{"compound": "bare (110) face of RuAl", "system": "Cl atom (in Cl2Sn; bonded to Sn) of reacted SnCl4 (split into Cl2Sn (on Ru) and 2 × Cl (on Al and Ru)), coverage = 1.00/nm2", "method": "RPBE ΔSCF on r2SCAN+rVV10 geometries", "remark": "not checked against measurements; other products may be lower; a charge-transfer final state, so the main line may lie higher", "ΔBE(Cl 2p3/2) vs. Cl bonded to Sn in SnCl4(g) (adsorbate-free surface work function Φ added) [eV]": -3.53}
{"compound": "(101) surface of α-cristobalite SiO2 with a single-silanol density of 4.9 nm⁻²", "system": "etch step (*O)3Si(CF3) + HF(g) → (*O)2SiF(CF3) + *OH (HF breaking the Si-O back bond), 1.63 nm² slab model", "method": "rev-vdW-DF2//r2SCAN+rVV10", "remark": "r2SCAN+rVV10 missed its lab check on barriers", "forward barrier from the adsorbed state [eV]": 1.36, "transition-state energy relative to the separated reactants [eV]": 0.90, "ΔE‡_rev [eV]": 1.23}
{"compound": "wurtzite AlN co-doped with Zn (8.33% of cation sites) and Ti (8.33% of cation sites)", "system": "(0001) epitaxial film, -2% biaxial strain, alloy modeled by one Al40Zn4Ti4N48 SQS", "method": "r2SCAN+rVV10", "cell volume normalized per cation site [Å3]": 20.69, "ratio of lattice constants c/a": 1.644, "⟨u⟩": 0.3771, "mean in-plane stress (tensile positive) [GPa]": -9.4}
{"compound": "gas-phase reaction TiCp2HCl → TiCp2 + HCl", "method": "r2SCAN-D4//PBE0-D3(BJ)", "remark": "not checked against measurements", "ΔH(298 K) of reaction [kJ mol⁻¹]": 216.6}
{"compound": "amorphous Al2O3 with 7.2×10¹⁴ OH/cm²", "system": "reaction O-[C4H12NSi]* + MoCl5 → O-MoCl4* + [C4H12NSi]Cl at a full inhibitor layer of bis(dimethylamino)dimethylsilane (bound by SiMe2(NMe2)2 + H* → SiC4H12N* + C2H7N; 1.8 per nm²), less one molecule per cell,, slab cell with a surface area of 1.11 nm²", "method": "rev-vdW-DF2//r2SCAN+rVV10", "remark": "not checked against measurements; an unconfirmed saddle; one patch of a glass that a learned potential made; other bonds change too; the slab has a lower form", "transition-state energy relative to the separated reactants [eV]": -0.76, "activation energy E_a referenced to the adsorbed state [eV]": 0.73}
{"compound": "Lu-substituted polar orthorhombic ZrO2 with Lu on 6.25% of cation sites and 1.56% of the O sites vacant to compensate it", "system": "σ = 0, Zr30Lu2O63 SQS (one configuration), homogeneous P reversal through Pbcm, O anions traversing the metal planes", "method": "DFT (PBEsol)", "remark": "not checked against measurements", "ΔE_sw (switching barrier) [meV per formula unit]": 139.7, "ΔE between final and initial polarization states, E_final − E_initial, with dopants kept on their original sites [meV per formula unit]": 2.0, "spontaneous polarisation along c, taken as half the switched charge [μC/cm2]": 66.2}
{"compound": "aq. reaction producing SiF(SiH3)3 + SiH4 from HF + Si(SiH3)4", "system": "undissociated solutes at 1 mol L⁻¹ in pure water, no explicit solvent molecules", "method": "r2SCAN-D4/SMD//B3LYP-D4", "remark": "checked against only a few measurements; the continuum hydrates HF too weakly", "reaction Gibbs energy Δ_rG at 25 °C [kJ mol⁻¹]": -71.6}
{"compound": "a-In–Ga–Zn–O with cation ratio In:Ga:Zn = 2:2:1", "system": "O atom (bonded to 3 In; to 4 In without the defect; 3.84 Å from the defect) at interstitial H (charge +1; as a hydroxyl; nearest metals Ga at 2.4 Å, Zn at 2.5 Å, Ga at 2.5 Å, Ga at 2.8 Å and In at 2.9 Å)", "method": "DFT (r2SCAN)", "remark": "such values missed their lab check; a learned potential made the glass; includes a lasting rearrangement of the glass", "electric quadrupole coupling constant C_Q of the O-17 nucleus [MHz]": 4.50, "quadrupole asymmetry parameter η": 0.11}
{"compound": "single layer of SnS-type GeSe", "system": "at +1% biaxial strain, in a form with the polar displacement turned along the zigzag axis, on the polar form's lattice", "method": "DFT (PBEsol)", "remark": "not checked against measurements", "energy measured from that of the polar phase [meV per 4-atom cell]": 29.98}
{"compound": "BO⁻ + H dissociation channel of electron attachment to an isolated B(O)H molecule", "method": "ωB97M-V//ωB97X-D3(BJ)", "remark": "not checked against measurements", "thermochemical threshold at 0 K [eV]": 2.19}
{"compound": "amorphous-phase In2O3", "system": "O atom (bonded to 4 In; to 3 In without the defect; 3.28 Å from the defect) at interstitial H (charge -1; as a hydroxyl; nearest metals In at 2.6 Å, In at 2.6 Å, In at 2.8 Å, In at 2.9 Å and In at 3.0 Å)", "method": "HSE06 on r2SCAN geometries", "remark": "such values missed their lab check; a learned potential made the glass; it may ionize in a larger cell; metals trap two of the electrons, and in HSE06 such forms are almost never as stable as charge +1; includes a lasting rearrangement of the glass", "electric quadrupole coupling constant C_Q of the O-17 nucleus [MHz]": 2.31}
{"compound": "O-transfer step from adsorbed CCCHCHCHCO to the Cu(111) surface, CCCHCHCHCO* → CCHCHCHCC* + O*", "method": "optB88-vdW//rev-vdW-DF2", "remark": "not checked against measurements", "reaction energy relative to isolated adsorbed species, without coadsorbate interactions [eV]": 0.35}
{"compound": "NbN", "space_group": "No. 187", "system": "Al diffusing interstitially", "method": "DFT (r2SCAN)", "Bader charge of Al in the lowest-energy configuration [e]": 1.66, "Al magnetic moment in the lowest-energy configuration [μ_B]": 0.0, "ground-state relaxation volume [Å3]": 15.4, "shortest Al–N interatomic distance in the most stable configuration [angstrom]": 1.80}
{"compound": "a shorted capacitor of wurtzite Al0.67Sc0.33N (0001) between Ti-ended TiN(111) electrodes", "system": "8 cation planes thick, ordered alloy with zigzag chains of the rarer cation, rock-salt TiN strained to fit the film, abrupt single-domain model, with 1/3 N removed for each outermost cation at its top interface, polarized toward the top interface, planes counted from the interface that the polarization points away from", "method": "r2SCAN+rVV10", "remark": "not checked against measurements; the electrode is strained by up to 5.6%", "polar cation–anion offset (out of plane, cation plane no. 7) [angstrom]": 0.50}
{"compound": "a-In–Ga–Zn–O with cation ratio In:Ga:Zn = 5:1:3", "system": "O atom (of a hydroxyl; neighbours In at 2.09 Å (which has 6 O), In at 2.15 Å (6 O); H at 1.002 Å; 1.0 Å from the defect) at interstitial H (charge +1; as a hydroxyl; nearest metals In at 2.5 Å, In at 2.5 Å, In at 3.0 Å, In at 3.0 Å and In at 3.0 Å), 1 eV line broadening, absolute energy scale set by the measured peak of ZnO", "method": "r2SCAN with a full core hole", "remark": "not checked against measurements; a learned potential made the glass", "absolute height of the 1st of 3 peaks in the oxygen K-edge absorption spectrum [Mb]": 0.66, "O K-edge XAS peak cross-section (peak 2 of 3) [Mb]": 1.06, "maximum cross-section of the 3rd of 3 peaks in the O K-edge absorption spectrum [Mb]": 1.24}
{"compound": "Ga on Se's site in free-standing monolayer 2H-WSe2", "method": "hybrid DFT (HSE06)", "remark": "such values missed their lab check", "charge-state transition level (-1/-2) referenced to the VBM [eV]": 2.57, "charge-state transition level (-1/-2) under the CBM [eV]": -0.49, "(-1/-2) charge transition level relative to the vacuum level [eV]": -2.90}
{"compound": "baddeleyite-type HfO2", "system": "Sn–N defect pair (Sn_Hf–N_i), net charge +3 e", "method": "DFT (r2SCAN)", "Bader charge of O (mean over 2 atoms 2.1 Å from the defect's centre, the 3rd highest in value of 3 sorts there) [e]": -1.27, "Bader charge of one O atom 2.1 Å from the defect center (2nd highest of 3 distinct values at that distance) [e]": -0.88, "Bader charge of one O atom 2.1 Å from the defect center (highest of 3 distinct values at that distance) [e]": -0.82, "Bader charge on a single O atom at 2.2 Å from the defect centre, the lower of 2 distinct values there [e]": -1.32, "Bader charge of one O atom 2.2 Å from the defect center (higher value of the 2 types at that distance) [e]": -0.88, "net Bader charge of one oxygen atom located 2.3 Å from the centre of the defect [e]": -1.34}
{"compound": "gas-phase dissociative electron attachment e⁻ + Nb(NtBu)Cl → NbCl⁻ + NtBu", "method": "B2GP-PLYP-D3(BJ)//ωB97X-D3(BJ)", "remark": "not checked against measurements; a ground state's spin is unsure", "thermochemical threshold at 0 K [eV]": 4.86}
{"compound": "a-InGaZnO4 at a low density of 5.24 g/cm³", "system": "In atom (with a share of the trapped electrons; neighbours O at 2.04, 2.13 and 2.22 Å; nearest metal In at 2.78 Å; 2.87 Å from the defect) at interstitial H (charge -1; as a hydroxyl; nearest metals Zn at 2.3 Å, Zn at 2.6 Å, In at 2.9 Å, In at 3.0 Å and In at 3.3 Å)", "method": "r2SCAN ΔSCF", "remark": "not checked against measurements; a learned potential made the glass; metals trap two of the electrons, and in HSE06 such forms are almost never as stable as charge +1; without the cell's charged background, about 0.2 eV higher per unit of positive charge", "ΔE_B(In 3d) with respect to the pristine-film In average [eV]": 0.40}
{"compound": "fluorinated monoclinic ZrO2(-111), with 18.0 F per nm²", "system": "etch step *ZrF4 + *O + HF(g) + H2O(g) → *ZrF4-F + *O-H + H2O(g) (HF splitting its H-F bond over ZrF4 and O, with H2O as the proton's relay), at a site with one Zr that starts bonded to O at 1.97, O at 1.99, O at 2.24, F at 2.02, F at 2.07, F at 2.16 and F at 2.36 Å, 1.33 nm² cell", "method": "rev-vdW-DF2//r2SCAN+rVV10", "remark": "not checked against measurements; the surface is metastable, as it has a lower form", "ΔE (separated reactants → separated products) [eV]": 0.55}
{"compound": "aq. reaction producing Si(OH)3(SiH3) + SiH4 from H2O + Si(OH)2(SiH3)2", "system": "undissociated solutes at 1 mol L⁻¹ in pure water, no explicit solvent molecules", "method": "DLPNO-CCSD(T)/CBS//B3LYP-D4 plus ωB97M-V/SMD solvation", "remark": "checked against only a few measurements", "reaction Gibbs energy Δ_rG at 25 °C [kJ mol⁻¹]": -122.5}
{"compound": "ZrSi", "space_group": "No. 63", "system": "off-center Si on Zr's site", "method": "RPBE + dilute-defect thermodynamics", "remark": "not checked against measurements", "effective energy of formation of the defect at low temperature, stoichiometric crystal [eV]": 2.83}
{"compound": "hydrolytic Si–O scission aided by H3PO4(aq) in the Si(CH3)(OH)2-OSi(OH)3 cluster representing a low-k SiCOH dielectric", "system": "3 additional explicit water molecules, 1 M etchant, direct pathway without adduct formation", "method": "ωB97M-V/C-PCM//B3LYP-D4", "remark": "this method missed its lab check", "G(reactant complex) − G(separated reactants) at 25 °C [kJ mol⁻¹]": 19.8, "Gibbs free energy of the transition state (Si–O formation, Si–O cleavage and 2 H transfers) relative to the separated reactants at 25 °C [kJ mol⁻¹]": 89.5, "relative Gibbs energy of the post-reaction complex (25 °C, separated reactants as zero) [kJ mol⁻¹]": 15.5}
{"compound": "diffusion of the interstitial C in bulk θ-CuAl2", "method": "RPBE", "remark": "not checked against measurements", "energy barrier for migration [eV]": 0.78}
{"compound": "gaseous AuMe3(PEt3)", "method": "PBE0-D3(BJ)", "r_min(Au–C), centre to ligand [angstrom]": 2.064, "upper end of the range of central Au to ligand C distances [angstrom]": 2.107, "d_Au-P (central atom-ligand bond) [angstrom]": 2.337, "q_IAO of the central Au [e]": 0.91, "net Bader charge on the Au center [e]": 0.32}
{"compound": "gas-phase reaction PMe2F → PMe2 + F", "method": "a collision-limit estimate on ωB97M(2)//PBE0-D3(BJ)", "remark": "not checked against measurements", "log10 of an upper bound on the high-pressure rate constant in s⁻¹ at 200 °C": -38.0, "log10 of an upper bound on the high-pressure rate constant in s⁻¹ at 300 °C": -28.4, "log10 of an upper bound on the high-pressure rate constant in s⁻¹ at 400 °C": -21.6}
{"compound": "V_O near the SiO2/Si(110) interface", "system": "0.6 Å from interface 2 in a-SiO2, coordinated by 2 Si", "method": "hybrid DFT (HSE06)", "remark": "one site in one model", "total spin magnetisation in charge state 0 [μ_B]": 0.00, "nearest Si–Si spacing across the vacancy for q = 0 [angstrom]": 2.42}
{"compound": "RhAl", "space_group": "Pm-3m", "system": "interstitial Cl", "method": "DFT (r2SCAN)", "remark": "not checked against measurements; may not be converged with the cell's size", "defect formation energy relative to the lowest-energy Cl site at the Rh-rich limit where a native defect becomes spontaneous [eV]": 4.17, "defect formation energy relative to the lowest-energy Cl site at the Al-rich limit where a native defect becomes spontaneous [eV]": 4.17, "formation energy relative to the most stable Cl site, at the midpoint of the chemical potential range [eV]": 3.35}
{"compound": "gas-phase reaction ReI5 → ReI4 + I", "method": "a collision-limit estimate on ωB97M-V//PBE0-D3(BJ)", "remark": "not checked against measurements; unsure, as CCSD(T) disagrees; a ground state's spin is unsure", "log10 of an upper bound on the high-pressure rate constant in s⁻¹ at 200 °C": 5.8, "log10 of an upper bound on the high-pressure rate constant in s⁻¹ at 300 °C": 7.8, "log10 of an upper bound on the high-pressure rate constant in s⁻¹ at 400 °C": 9.2}
{"compound": "Sn on Zn's site with added H near the interface of amorphous Al2O3 on amorphous InGaZn4O7", "system": "6.8 Å into the amorphous InGaZn4O7 from interface 1", "method": "hybrid DFT (HSE06)", "remark": "one site in one model; not checked against measurements", "detachment energy of hydrogen as a free atom, with the charge state staying at +2 [eV]": 1.69, "H binding energy with E_F at the valence band edge of a-InGaZn4O7 (free-atom reference, positive = bound) [eV]": 4.73, "binding energy with respect to atomic H (positive = exothermic binding) at E_F = E_V + E_g/2 of amorphous InGaZn4O7 [eV]": 3.49, "binding energy E_b referenced to an isolated H atom, positive for a bound state, for the Fermi level at the conduction band minimum of amorphous InGaZn4O7 [eV]": 2.42}
{"compound": "OH-covered Cu2O(100) (5.6 bridging OH per nm²), a model for native Cu oxide", "system": "reaction O-H* + SiMe2(NMe2)2 → O-SiMe2(NMe2)* + HNMe2 (SiMe2(NMe2)2 = bis(dimethylamino)dimethylsilane), slab cell with a surface area of 1.43 nm²", "method": "rev-vdW-DF2//r2SCAN+rVV10", "remark": "r2SCAN+rVV10 missed its lab check on barriers", "activation energy E_a referenced to the adsorbed state [eV]": 0.84, "transition-state energy relative to the separated reactants [eV]": -0.03}
{"compound": "aqueous [ZrCl5(H2O)]⁻", "system": "octahedral, singlet", "method": "B3LYP-D4/C-PCM with no outer waters", "shortest bonded Zr–Cl distance [angstrom]": 2.424, "longest bonded Zr–Cl distance [angstrom]": 2.484, "r(Zr–O_water) [angstrom]": 2.292}